Simulation summary

α-Al$_{2}$O$_{3}$(0001) slab with a fluorinated surface holding 15.3 F per nm², reaction AlCl3* → Al vacancy + AlCl3(g) at a top Al atom (originally bonded to 3 O and 3 F), 1.37 nm² cell by RPBE//r2SCAN+rVV10 (remark: not checked against measurements; a state may be metastable) → E$_{des}$ of the etch product -1.31 eV
CoCl$_{2}$(10$\bar{1}$4), reaction CoH* + Cl* → Co vacancy + CoHCl(g) at a top Co atom (originally bonded to 5 Cl), 1.49 nm² cell by RPBE//r2SCAN+rVV10 (remark: not checked against measurements; a structure isn't fully relaxed; another spin state is close in energy) → E$_{des}$ of the etch product 1.23 eV
fluorinated β-Ga$_{2}$O$_{3}$ (010) surface with an F coverage of 11.6 nm⁻², reaction Ga(NH3)* + 3 F* → Ga vacancy + GaF3(NH3)(g) at a top Ga atom (originally bonded to 3 F and 2 O), 1.37 nm² cell by HSE06-D3(BJ)//r2SCAN+rVV10 (remark: not checked against measurements; the surface is metastable, as it has a lower form) → E$_{des}$ of the etch product 4.86 eV
MgCl2(10-14), reaction Mg(PEt3)2* + 2 Cl* → Mg vacancy + MgCl2(PEt3)2(g) at a top Mg atom (originally bonded to 5 Cl), 1.56 nm² cell by rev-vdW-DF2//r2SCAN+rVV10 (remark: not checked against measurements; a state may be metastable) → E$_{des}$ of the etch product 2.11 eV
amorphous HfO$_{2}$ (6.7 F nm⁻²), reaction Hf(C2H5)4* → Hf vacancy + Hf(C2H5)4(g) at a top Hf atom (originally bonded to 5 F and 1 O), 1.19 nm² cell by RPBE//r2SCAN+rVV10 (remark: not checked against measurements; a state may be metastable; one patch of a glass that a learned potential made; the surface is metastable, as it has a lower form) → E$_{des}$ of the etch product -0.90 eV
AlOF in amorphous form, reaction Al(OCH3)3* → Al vacancy + Al(OCH3)3(g) at a top Al atom (originally bonded to 4 F and 2 O), in a rebuilt form of the surface, 1.39 nm² cell by r2SCAN+rVV10 (remark: not checked against measurements; one site of one small amorphous model) → E$_{des}$ of the etch product 6.55 eV
(01$\bar{1}$2) surface of GaF$_{3}$ with one extra GaF$_{3}$ unit, reaction Ga(CH3)2* + F* → GaF(CH3)2(g) at the added Ga atom (originally bonded to 6 F), 2.01 nm² cell by ωB97M-V//r2SCAN+rVV10 (remark: not checked against measurements; a state may be metastable) → E$_{des}$ of the etch product 2.65 eV
five-coordinate site of ScF$_{3}$(100), reaction Sc(CH3)2* + F* → Sc vacancy + ScF(CH3)2(g) at a top Sc atom (originally bonded to 5 F), 1.62 nm² cell by r2SCAN+rVV10 (remark: not checked against measurements; the vacancy's form may be peculiar to r2SCAN+rVV10) → E$_{des}$ of the etch product 4.49 eV